First-principles data

[r2SCAN+D3(BJ)] PdN2F14 in I4/m: calculated smallest direct gap = 2.775 eV
[SCAN] FeTi₂ in I4/mmm, No. 139 (remark: doubtful: it includes the strain energy of another functional's geometry): energy of formation = -0.20 eV per atom
[DFT (r2SCAN)] GaIn₂Zr₃ in P4/mmm, No. 123, -1.5% uniaxial deformation along [100]: volume = 20.7 Å³ per atom
[OFR2] InGaAl8As4P6 in Pm: hole mass (harmonic mean over directions) = 0.300 m_e, median energy of the optical transitions = 4.608 eV
[MACE-MPA-0 (machine-learned potential)] PdPtFe₆ in Fm3̄m, No. 225: bulk modulus = 155 GPa
[PBEsol+DMFT] SnFeRuZr in P4̄3m, No. 215: largest lasting moment of a d shell in the paramagnet = 0.298 μB, largest instantaneous moment of a d shell = 1.706 μB, mass enhancement of the quasiparticles = 1.585
[r2SCAN+rVV10] W₆Ti₇O₃₀ in P3, No. 143: energy of formation = -2.75 eV per atom
[BEEF-vdW] FeCu₃Se₂S₂ in Cmm2, No. 35 (remark: doubtful: it includes the strain energy of another functional's geometry): energy of formation = -0.25 eV per atom
[DFT (r2SCAN)] Al₃Pt₂ in P3̄m1, No. 164, +1.2% uniaxial deformation along [0001]: volume = 16.0 Å³ per atom
[DFT (r2SCAN)] Au2Cu3 in R-3m: density of states within about 0.2 eV of the Fermi level = 0.286 states/eV per atom
[WC] Pb₆SiSe₈ in F4̄3m, No. 216 (remark: doubtful: it includes the strain energy of another functional's geometry): energy of formation = -0.32 eV per atom
[DFT (r2SCAN)] Pt₄Pd in C2/m, No. 12: density of states within about 0.2 eV of the Fermi level = 1.757 states/eV per atom
[SevenNet-0 (machine-learned potential)] Al₄Ru₂PtCo in P4mm, No. 99: shear modulus (Hill average) = 56.05 GPa, Young's modulus (Hill average) = 153.6 GPa, elastic constant C11 = 259.9 GPa, elastic constant C12 = 177.8 GPa, elastic constant C13 = 159.9 GPa, elastic constant C33 = 260.4 GPa
[hybrid DFT (HSE06)] Ga₂AlIn₃P₃Sb₃ in P31c, No. 159: density = 4.928 g/cm³, mean distance to the nearest neighbour = 2.494 Å, lattice constant a = 7.352 Å, lattice constant c = 13.95 Å
[MACE-MPA-0 (machine-learned potential)] CdAu₂GeSe₄ in Amm2, No. 38 (remark: without LO-TO splitting): top optical phonon = 198 cm⁻¹
[PET-OMat-S (machine-learned potential)] HfNbF6 in Fm-3m: volume = 19.1 Å³ per atom
[MACE-MPA-0 (machine-learned potential)] Pd₅YInAsP in P4mm, No. 99: volume = 17.0 Å³ per atom
[WC] NiInSb in F4̄3m, No. 216: density of states within about 0.2 eV of the Fermi level = 0.369 states/eV per atom, mean Fermi velocity = 7.440 10⁵ m/s
[HSEsol] Ni₂MgO₄ in I4₁/a, No. 88, without spin polarization: calculated band gap = 0.00 eV
[hybrid DFT (HSE06)] ordered SnS₀.₂Se₀.₆Te₀.₂ in I4mm, No. 107, -2% uniaxial deformation along [001] (remark: doubtful: the gap is so narrow that the bands may be crossed or inverted): calculated smallest direct gap = 0.176 eV
[PBEsol+DMFT] MnIr in P4/mmm, No. 123: largest lasting moment of a d shell in the paramagnet = 1.731 μB, largest instantaneous moment of a d shell = 2.611 μB, mass enhancement of the quasiparticles = 3.334
[MACE-MPA-0 (machine-learned potential)] CdB2O4 in Cccm: bulk modulus = 117 GPa
[SOGGA] Ca2MnZnO2SeS in P3m1: net moment = 0.62 μB per atom
[hybrid DFT (HSE06)] EuHg in Pm-3m, started as CsCl type: density of states within about 0.4 eV of the Fermi level = 0.534 states/eV per atom, spin polarisation near the Fermi level = -2.52 %, largest spin moment on one atom = 7.010 μB